Computed values

PET-OMat-S (machine-learned potential) gives Hf4ZrNi5 (P4/mmm) a G_VRH of 30.60 GPa, a VRH Young's modulus of 85.61 GPa, an elastic tensor component C11 of 172.6 GPa, an elastic tensor component C12 of 128.0 GPa, an elastic tensor component C13 of 123.6 GPa and an elastic tensor component C33 of 176.4 GPa.
PET-OMat-S (machine-learned potential) gives PdCo2PtSn2 (P3m1) a G_VRH of 22.51 GPa, a VRH Young's modulus of 64.04 GPa, an elastic tensor component C11 of 207.0 GPa, an elastic tensor component C12 of 139.0 GPa, an elastic tensor component C13 of 87.53 GPa and an elastic tensor component C33 of 202.0 GPa.
MACE-MPA-0 (machine-learned potential) predicts that GaCoFeRu (P-42m, No. 111) has a G_VRH of 88.18 GPa, a VRH Young's modulus of 231.3 GPa, a highest Gamma-point phonon wavenumber of the calculated cell of 270.1 cm-1, a total energy with respect to the F-43m-ordered phase of 8.896 meV atom⁻¹, a VRH Poisson's ratio of 0.311 and a longitudinal acoustic velocity (polycrystalline average) of 5.902 km s⁻¹.
SevenNet-l3i5 (machine-learned potential) gives CdNa2Br4 (Cmmm, No. 65) a G_VRH of 7.36 GPa, a VRH Young's modulus of 18.89 GPa, a VRH Poisson's ratio of 0.283, a longitudinal acoustic velocity (polycrystalline average) of 2.577 km s⁻¹, a shear sound speed (polycrystalline) of 1.417 km s⁻¹ and a Debye temperature from elastic wave velocities of 149.8 K.
MACE-MPA-0 (machine-learned potential) predicts that BiHf2Sb3 (Fmm2, No. 42) has a G_VRH of 38.83 GPa, a VRH Young's modulus of 101.8 GPa, a VRH Poisson's ratio of 0.311, a longitudinal acoustic velocity (polycrystalline average) of 3.674 km s⁻¹, a shear sound speed (polycrystalline) of 1.925 km s⁻¹ and a Debye temperature from elastic wave velocities of 220.4 K.
Stillinger-Weber (force field) gives ZnHgCd2S4 (Pm, No. 6) a G_VRH of 31.35 GPa, a VRH Young's modulus of 81.10 GPa, a VRH Poisson's ratio of 0.293, a longitudinal acoustic velocity (polycrystalline average) of 4.436 km s⁻¹, a shear sound speed (polycrystalline) of 2.399 km s⁻¹ and a Debye temperature from elastic wave velocities of 277.9 K.
SevenNet-l3i5 (machine-learned potential) gives Al2FeMn4O (P-3m1, No. 164) (remark: doubtful: it relaxed to a cell whose proportions differ from the given one's by over 8%) a G_VRH of 71.70 GPa, a VRH Young's modulus of 186.5 GPa, an elastic tensor component C11 of 285.8 GPa, an elastic tensor component C12 of 137.6 GPa, an elastic tensor component C13 of 94.51 GPa and an elastic tensor component C33 of 208.8 GPa.
DFT-PBEsol predicts that ordered Mg0.25Zn0.75Co (P4/mmm, No. 123) (remark: doubtful: the cell is unstable against strain in DFT) has a G_VRH of 47.77 GPa, a VRH Young's modulus of 129.2 GPa, an elastic tensor component C11 of 184.3 GPa, an elastic tensor component C12 of 148.5 GPa, an elastic tensor component C13 of 124.0 GPa and an elastic tensor component C33 of 162.4 GPa.
SevenNet-l3i5 (machine-learned potential) predicts that manganese metagermanate (R32, No. 155) (remark: not the ground state) has a G_VRH of 59.91 GPa, a VRH Young's modulus of 161.2 GPa, an elastic tensor component C11 of 263.2 GPa, an elastic tensor component C12 of 167.9 GPa, an elastic tensor component C13 of 107.7 GPa and an elastic tensor component C33 of 272.0 GPa.
DFT-PBEsol gives gallium antimonate (Pnc2, No. 30) a G_VRH of 95.42 GPa, a VRH Young's modulus of 246.7 GPa, a VRH Poisson's ratio of 0.293, a longitudinal acoustic velocity (polycrystalline average) of 7.016 km s⁻¹ and a shear sound speed (polycrystalline) of 3.799 km s⁻¹.
PET-OMat-S (machine-learned potential) predicts that In3Ga2P2Bi3 (R3m) has a G_VRH of 14.37 GPa, a VRH Young's modulus of 38.25 GPa, an elastic tensor component C11 of 54.22 GPa, an elastic tensor component C12 of 26.09 GPa, an elastic tensor component C13 of 27.87 GPa and an elastic tensor component C33 of 69.50 GPa.
MACE-MPA-0 (machine-learned potential) gives RhCr (R-3m, No. 166) (remark: not the ground state) a G_VRH of 112.7 GPa, a VRH Young's modulus of 279.6 GPa, an energy difference ΔE with respect to the Pmma phase of 130.1 meV atom⁻¹, a VRH Poisson's ratio of 0.241, a longitudinal acoustic velocity (polycrystalline average) of 5.832 km s⁻¹ and a shear sound speed (polycrystalline) of 3.406 km s⁻¹.
Stillinger-Weber (force field) predicts that Zn3Cd5Se6Te2 (R3m, No. 160) has a G_VRH of 26.28 GPa, a VRH Young's modulus of 68.16 GPa, an elastic tensor component C11 of 97.01 GPa, an elastic tensor component C12 of 39.88 GPa, an elastic tensor component C13 of 34.28 GPa and an elastic tensor component C33 of 92.76 GPa.
DFT-PBEsol predicts that Bi2NaLiSe4 (P2/m, No. 10) has a G_VRH of 22.96 GPa, a VRH Young's modulus of 57.51 GPa, a VRH Poisson's ratio of 0.252, a longitudinal acoustic velocity (polycrystalline average) of 3.306 km s⁻¹ and a shear sound speed (polycrystalline) of 1.902 km s⁻¹.
rVV10 predicts that rhenium oxytetrafluoride (C2/c, No. 15) has a G_VRH of 8.90 GPa, a VRH Young's modulus of 22.80 GPa and a VRH Poisson's ratio of 0.282.
PET-OMat-S (machine-learned potential) predicts that Mo3Zr (Fm-3m, No. 225) (on the lattice of TiMo3) has a G_VRH of 80.68 GPa, a VRH Young's modulus of 220.6 GPa, an elastic tensor component C11 of 421.8 GPa, an elastic tensor component C12 of 203.5 GPa, an elastic tensor component C44 of 65.78 GPa and a VRH Poisson's ratio of 0.367.
PET-MAD-S 1.6 (machine-learned potential) predicts that GaInAu2Pt4 (P4/mmm, No. 123) has a G_VRH of 48.24 GPa, a VRH Young's modulus of 131.3 GPa, an elastic tensor component C11 of 229.8 GPa, an elastic tensor component C12 of 110.6 GPa, an elastic tensor component C13 of 131.8 GPa and an elastic tensor component C33 of 213.8 GPa.
SevenNet-l3i5 (machine-learned potential) gives Ru4Cr (I4/m, No. 87) a G_VRH of 91.55 GPa, a VRH Young's modulus of 248.8 GPa, an elastic tensor component C11 of 393.9 GPa, an elastic tensor component C12 of 236.7 GPa, an elastic tensor component C13 of 259.2 GPa and an elastic tensor component C33 of 353.6 GPa.
SevenNet-0 (machine-learned potential) gives CrIrTlO6 (P312, No. 149) a G_VRH of 18.52 GPa, a VRH Young's modulus of 51.67 GPa, an elastic tensor component C11 of 166.6 GPa, an elastic tensor component C12 of 101.6 GPa, an elastic tensor component C13 of 57.23 GPa and an elastic tensor component C33 of 73.98 GPa.
PET-OMat-S (machine-learned potential) predicts that Li4BaP2 (R-3m, No. 166) has a G_VRH of 31.22 GPa, a VRH Young's modulus of 73.84 GPa, an elastic tensor component C11 of 87.19 GPa, an elastic tensor component C12 of 17.64 GPa, an elastic tensor component C13 of 11.44 GPa and an elastic tensor component C33 of 93.48 GPa.
DFT (r2SCAN) predicts that GaCsBr6 (P1, No. 1) has a G_VRH of 2.34 GPa, a VRH Young's modulus of 6.12 GPa, a VRH Poisson's ratio of 0.307, a longitudinal acoustic velocity (polycrystalline average) of 1.543 km s⁻¹ and a shear sound speed (polycrystalline) of 0.815 km s⁻¹.
MACE-MPA-0 (machine-learned potential) gives TiMo5Ir2 (P-4m2) a G_VRH of 66.50 GPa, a VRH Young's modulus of 182.4 GPa, an elastic tensor component C11 of 386.7 GPa, an elastic tensor component C12 of 145.7 GPa, an elastic tensor component C13 of 189.2 GPa and an elastic tensor component C33 of 314.3 GPa.
BEEF-vdW gives SnCd2S3 (P-3m1, No. 164) a G_VRH of 27.15 GPa, a VRH Young's modulus of 71.00 GPa, an elastic tensor component C11 of 97.77 GPa, an elastic tensor component C12 of 44.33 GPa and an elastic tensor component C13 of 43.84 GPa.
PET-OMAD-S (machine-learned potential) predicts that AlCu2Ag (Pm, No. 6) has a G_VRH of 31.75 GPa, a VRH Young's modulus of 87.81 GPa, a VRH Poisson's ratio of 0.383, a longitudinal acoustic velocity (polycrystalline average) of 4.574 km s⁻¹, a shear sound speed (polycrystalline) of 1.995 km s⁻¹ and a Debye temperature from elastic wave velocities of 280.8 K.